Ti<sub>3</sub>Ni<sub>2</sub> (P4/mmm, No. 123), (110) facet, 6.3 Å thick film by AM05 (remark: doubtful) => density of states within about 0.2 eV of the Fermi energy 1.397 states/eV per atom
BaMg<sub>2</sub>PtAu (I4mm, No. 107) by DFT (PBEsol) => density of states within about 0.4 eV of the Fermi energy 0.410 states/eV per atom